DFT results

compound	space group	functional	energy above hull [meV/atom]	cohesive energy [eV/atom]	density [g/cm³]
RbBr·H2O	Pmma	r2SCAN+rVV10	35	3.37	2.72